| Crystal | Space group | Theory | Modulus of elasticity in shear [GPa] | Young's modulus E [GPa] |
|---|---|---|---|---|
| Mg6As3P | P-3m1 | r²SCAN+rVV10 | 29 | 74 |
| Ru5Si3 | P4/mmm | DFT (r2SCAN) | 145 | 372 |
| CaAg5 | P6/mmm | DFT (r2SCAN) | 29 | 76 |
| Nb2AlSiAs2 | P-4m2 | DFT (PBEsol) | 97 | 241 |
| Ag3Au3Sn10P12 | R3m | r²SCAN+rVV10 | 31 | 81 |
| Zr3N2 | R-3c | DFT (r2SCAN) | 122 | 306 |
| BeSiPON3 | P21/m | DFT (r2SCAN) | 123 | 312 |
| Gd3LuGe4O14 | R-3m | DFT (r2SCAN) | 119 | 302 |
| Sc3O4 | Fd-3m | DFT (r2SCAN) | 59 | 158 |
| SrCdZnSb2 | P3m1 | DFT (r2SCAN) | 18 | 48 |
| NiCuSi4 | P4/mmm | DFT (PBEsol) | 19 | 54 |
| K3NaSn4O6 | R3 | r²SCAN+rVV10 | 21 | 51 |
| Y4CuTe4 | Pnma | DFT (r2SCAN) | 28 | 73 |
| Sc4O5 | I4/m | DFT (r2SCAN) | 104 | 259 |
| tangeite (CaCuVO4(OH)) | - | DFT (r2SCAN) | 43 | 111 |
| NiZn2 | Cmmm | DFT (r2SCAN) | 51 | 136 |